DFT results

BiGa6PO14 [R3m, No. 160] | DFT (PBE) (remark: doubtful: the cell and its end members may not have kept one structure) | Ga3PO7–Ga3BiO7 mixing energy (R3m endmembers as reference) 22.17 meV atom⁻¹